Computed values

Calculations on the recoil ejection of Zn from the surface of Br-for-OH exchanged (3.4 nm⁻²) reconstructed amorphous InGaZnO4 with OH (kick along the outward normal to the Zn atom, which has 3 Zn-O and 1 Zn-Br bonds to the surface and lies 1.80 Å below the highest atom, 1.16 nm² cell at 0 K, one trajectory after a recoil of 13.34 eV) with r²SCAN molecular dynamics (remark: a learned potential made the glass) yield a mag. moment on the Zn (atomic spheres, 73.02 fs) of 0.23 μ_B, a mag. moment on the Zn (atomic spheres, 89.52 fs) of 0.34 μ_B, a mag. moment on the Zn (atomic spheres, 109.02 fs) of 0.33 μ_B, a mag. moment on the Zn (atomic spheres, 136.02 fs) of 0.22 μ_B, a mag. moment on the Zn (atomic spheres, 175.02 fs) of 0.17 μ_B and a mag. moment on the Zn (atomic spheres, 235.02 fs) of 0.09 μ_B.